First-principles data

Calculations on an O atom (bonded to 1 Ga and 2 Zn; to 2 Ga and 2 Zn without the defect; 3.06 Å from the defect) at an O vacancy (charge +2; the missing O was bonded to 1 Ga and 3 Zn; nearest metals Zn at 2.1 Å, Zn at 2.6 Å, Zn at 2.7 Å, Ga at 2.9 Å and In at 3.5 Å) in amorphous form of InGaZnO₄ with LAK on r2SCAN geometries (remark: such values missed their lab check; a learned potential made the glass) yield a ¹⁷O NMR quadrupolar coupling parameter C_Q of 4.34 MHz.

Calculations on the reaction [C4H8S]H* + RuO4 → [C4H8S]ORuO2(OH)* at a full inhibitor layer of butanethiol (bound by BuSH → C4H9S* + ½ H2; 5.7 per nm²) on clean Ru(0001) surface (1.57 nm² cell, gas at 10 Pa) with transition-state theory on rev-vdW-DF2//r2SCAN+rVV10 (remark: not checked against measurements; each molecule is taken to wait as the bound ion; the adsorbed precursor is ionized, so this holds only at about one per cell; with estimated vibrations) yield a base-10 logarithm of the per-site net rate in s⁻¹ at 150 °C, assuming no competing reactions of -4.4, a base-10 logarithm of the per-site net rate in s⁻¹ at 250 °C, assuming no competing reactions of -3.5 and a base-10 logarithm of the per-site net rate in s⁻¹ at 350 °C, assuming no competing reactions of -2.9.

Calculations on the reaction RhO(cod)* → RhO* + cod* on Rh(211) (cod: 1,5-cyclooctadiene) with rev-vdW-DF2 yield a d(Rh–C) at the transition state for the bond being cleaved of 2.65 Å, a modulus of the imaginary harmonic frequency of the transition structure on a rigid slab of 54 cm-1, a net atomic Bader charges summed over the adsorbate in the transition state of -0.44 e and a ΔE_ZPE‡ for the forward reaction of -0.04 eV.

With PBEsol, we obtain for a hydrogen interstitial defect in corundum-type Ga₂O₃ (charge +1) a smallest eigenvalue of the on-site force-constant matrix of H of 3.0 eV/Å², an on-site force constant of H along the intermediate principal axis of 5.9 eV/Å² and an on-site IFC of H (stiffest axis) of 29.1 eV/Å².

With r2SCAN, we obtain for a sulfur interstitial defect in α-quartz SiO₂ (in the lowest form on its migration path) (remark: a rival form or path lies close; not checked against measurements) a lowest principal elastic dipole moment at charge 0 (positive sign: defect expands the lattice) of 2.8 eV, an intermediate eigenvalue of the elastic dipole tensor in charge state 0 (positive for lattice expansion) of 5.4 eV and a maximum eigenvalue of the elastic dipole tensor Pij for q = 0 (positive = expansive) of 19.8 eV.

With DD-r2SCAN, we obtain for antimony incorporated on the nitrogen sublattice in β-Si₃N₄ (on the N site with 3 Si neighbours at a mean 1.74 Å, net spin 0 μB at charge 0 and 1 μB at charge -1) (remark: it has rearranged away from the named sites; one charge is never the lowest (negative U); the carrier changes its orbital on the way; from an extrapolated curve; such barriers missed their lab check, and real ones can be far lower) a classical electron trapping barrier from configuration-coordinate potential energy curves, defect charge 0 before capture of 0.00 eV.

With one-shot HSE06 on r2SCAN+rVV10 orbitals and geometries, we obtain for a free-standing SnO₂(100) thin film (rutile, P42/mnm, 8 cation layers) (bare) (remark: this method missed its lab check; the k-mesh can miss a band edge) an ionisation energy I from bulk Ev (mean of top and bottom faces) of 9.26 eV.

Calculations on In_4 cluster on Si(111):H with each top-layer Si atom bonded to one H (lowest form found, unreacted with the surface) with HSE06+D3(BJ)//r2SCAN+rVV10 (remark: the same calculation in r2SCAN+rVV10 missed its lab check; a larger cell may hold a lower, longer shape; rests on an intact structure that is metastable against reacting with the surface) yield an energy released per atom on forming the adsorbed cluster from free gas-phase atoms (positive if exothermic) of 1.55 eV and an energy to split into supported clusters of 2 and 2 atoms of 1.48 eV.